{"compound": "tetragonal LaRuFeSi2", "space_group": "I-4m2, tetragonal", "method": "DFT-PBEsol", "ΔEf [eV per atom]": -0.8}
{"compound": "orthorhombic Ca3Nb3Ir6AlZn2", "space_group": "F222, orthorhombic", "method": "MACE-MPA-0 (machine-learned potential)", "ΔEf [eV per atom]": -0.5}
{"compound": "MgCd3Hf4Bi4", "space_group": "Amm2", "method": "PET-OMat-S (machine-learned potential)", "ΔEf [eV per atom]": -0.1}
{"compound": "orthorhombic Ge3Sn5", "space_group": "Fmm2, orthorhombic", "method": "LAK", "remark": "doubtful: it includes the strain energy of another functional's geometry", "ΔEf [eV per atom]": 0.1}
{"compound": "rhombohedral La2BiTe", "space_group": "R-3m, rhombohedral", "method": "DFT-HSE06", "remark": "doubtful: it includes the strain energy of another functional's geometry", "ΔEf [eV per atom]": -1.6}
{"compound": "monoclinic HfGeO4", "space_group": "P21/c, monoclinic", "method": "DFT-PBEsol", "ΔEf [eV per atom]": -2.6}
{"compound": "orthorhombic Cd4STe3", "space_group": "Pmn21, orthorhombic", "method": "DFT (LDA)", "ΔEf [eV per atom]": -0.4}
{"compound": "trigonal Al6As5N", "space_group": "P31m, trigonal", "method": "DFT-r2SCAN", "ΔEf [eV per atom]": -0.7}
{"compound": "monoclinic Fe2Ir5Ni2", "space_group": "C2/m, monoclinic", "method": "PET-OMat-S (machine-learned potential)", "remark": "not the ground state", "ΔEf [eV per atom]": 0.0}
{"compound": "monoclinic Ti4Si5Ge3", "space_group": "Cm, monoclinic", "method": "DFT-r2SCAN", "ΔEf [eV per atom]": -0.5}
{"compound": "monoclinic Ca2MnBr6", "space_group": "C2/m, monoclinic", "system": "2D form, thickness 1 layer", "method": "SCAN", "remark": "doubtful: it includes the strain energy of another functional's geometry", "ΔEf [eV per atom]": -2.0}
{"compound": "orthorhombic ScSi", "space_group": "Pnma, orthorhombic", "method": "DFT-r2SCAN", "ΔEf [eV per atom]": -0.9}
{"compound": "orthorhombic Pt2TeSe3", "space_group": "Pmc21, orthorhombic", "method": "PET-OMAD-S (machine-learned potential)", "ΔEf [eV per atom]": -0.4}
{"compound": "hexagonal Zr3PtPd2Al3", "space_group": "P-62m, hexagonal", "method": "DFT-PBEsol", "ΔEf [eV per atom]": -0.9}
{"compound": "tetragonal Sn2SeTe", "space_group": "I41/amd, tetragonal", "method": "DFT-r2SCAN", "ΔEf [eV per atom]": -0.3}
{"compound": "Ni6Cu2SnPb11", "space_group": "Pm", "method": "DFT-HSE06", "ΔEf [eV per atom]": 0.1}
{"compound": "monoclinic Y3In3Se5S", "space_group": "Cm, monoclinic", "method": "DFT-r2SCAN", "ΔEf [eV per atom]": -1.5}
{"compound": "trigonal SrSiV2O8", "space_group": "P-3, trigonal", "method": "BEEF-vdW", "remark": "doubtful: it includes the strain energy of another functional's geometry", "ΔEf [eV per atom]": -2.6}
{"compound": "triclinic YBi5Sc2O12", "space_group": "P1, triclinic", "method": "DFT-PBEsol", "ΔEf [eV per atom]": -2.1}
{"compound": "rhombohedral NaLi2MoO3F3", "space_group": "R3, rhombohedral", "method": "DFT-r2SCAN", "ΔEf [eV per atom]": -2.7}
{"compound": "Al5PAsSb3", "space_group": "R3m", "method": "TPSS", "remark": "doubtful: it includes the strain energy of another functional's geometry", "ΔEf [eV per atom]": -0.2}
{"compound": "monoclinic CuIrS2", "space_group": "P2/m, monoclinic", "method": "DFT-PBEsol", "ΔEf [eV per atom]": -0.3}
{"compound": "rhombohedral Zn2HfGeO6", "space_group": "R3, rhombohedral", "method": "rMS-RPBEl", "ΔEf [eV per atom]": -1.9}
{"compound": "In7As3Sb4", "space_group": "R3m", "method": "DFT-r2SCAN", "ΔEf [eV per atom]": -0.3}